DFT results

| crystal | space group | functional | shear modulus [GPa] | Young's modulus [GPa] | Poisson ratio | density [g/cm³] | hydrostatic bulk modulus [GPa] | universal anisotropy index | measured |
|---|---|---|---|---|---|---|---|---|---|
| Zr$_{3}$GaC | Cmcm | r2SCAN | 93.9 | 230 | 0.23 | 6.63 | 139 | 0.21 | - |
| Sc$_{3}$AuGa$_{5}$ | P$\bar{6}$2m | r2SCAN | 63.8 | 158 | 0.24 | 7.08 | 102 | 0.25 | - |
| LaMnSiN | P4/nmm | r2SCAN | 71.4 | 175 | 0.23 | 6.05 | 104 | 0.52 | - |
| Sc5Ni4Ag | P4/mmm | r2SCAN | 41.5 | 110 | 0.33 | 5.74 | 108 | 0.13 | - |
| C$_{3}$H$_{5}$N$_{5}$O$_{3}$Zn | Cc | r²SCAN+rVV10 | 13.8 | 36.9 | 0.33 | 2.33 | 32.1 | 2.4 | - |
| BiNi$_{2}$SbO$_{6}$ | R3 | r²SCAN+U | 66.1 | 174 | 0.32 | 7.58 | 155 | 0.17 | - |
| Ca5Ge3O11 | P-1 | r2SCAN | 32.4 | 85.7 | 0.32 | 3.80 | 76.8 | 3.1 | - |
| Ba2Ag2Te3 | C2/m | r²SCAN+rVV10 | 17.4 | 45.3 | 0.30 | 6.27 | 37.8 | 0.37 | - |
| ScTi$_{2}$O$_{5}$ | Cc | r²SCAN+U | 86.1 | 224 | 0.30 | 4.07 | 186 | 0.25 | - |
| Cs$_{3}$PtH$_{5}$ | P4/mbm | r2SCAN | 5.2 | 14.0 | 0.34 | 4.80 | 14.1 | 1.9 | - |
| Zr$_{6}$PdAl$_{2}$ | P$\bar{6}$2m | r2SCAN | 55.1 | 142 | 0.29 | 6.24 | 110 | 0.02 | - |
| Pt7Ge | Fm-3m | r2SCAN | 45.7 | 129 | 0.41 | 19.5 | 250 | 0.03 | - |
| scheelite-type HfGeO$_{4}$ | - | r2SCAN | 104 | 272 | 0.31 | 8.44 | 235 | 0.30 | bulk modulus 242 GPa |
| TiNbSi | Pnma | r2SCAN | 81.7 | 210 | 0.28 | 5.74 | 161 | 0.56 | - |
| NbNi$_{4}$Zn$_{3}$ | R$\bar{3}$m | r2SCAN | 36.6 | 103 | 0.40 | 8.83 | 177 | 27 | - |
| Ti$_{4}$C$_{2}$BiS | P$\bar{6}$m2 | r2SCAN | 82.7 | 209 | 0.26 | 6.69 | 145 | 0.07 | - |
| Ca8AgGa2 | C2/m | r2SCAN | 15.6 | 39.1 | 0.25 | 2.74 | 25.6 | 0.96 | - |
| SrPd$_{5}$ | P6/mmm | r2SCAN | 49.0 | 130 | 0.32 | 9.24 | 120 | 0.11 | density 9.266 g/cm³ (Cu5Ca type) |
| Sr$_{6}$YRh(BO$_{3}$)$_{6}$ | R$\bar{3}$ | r2SCAN | 48.3 | 123 | 0.28 | 4.51 | 90.0 | 0.21 | - |
| Hf$_{3}$Ni$_{3}$As$_{4}$ | I$\bar{4}$3d | r2SCAN | 75.2 | 194 | 0.29 | 10.6 | 156 | 0.07 | - |
| Co$_{2}$NiCu | R3m | r2SCAN | 90.4 | 236 | 0.31 | 9.20 | 203 | 1.5 | - |
| V$_{2}$CuGa | P4/mmm | r2SCAN | 59.6 | 157 | 0.32 | 7.32 | 141 | 7.7 | - |
| PtGa$_{3}$ | Cmcm | r2SCAN | 39.0 | 105 | 0.35 | 10.1 | 114 | 2.1 | - |
| SrSc$_{2}$Pt$_{2}$ | I4/mmm | r2SCAN | 25.0 | 68.3 | 0.36 | 8.09 | 84.1 | 0.21 | - |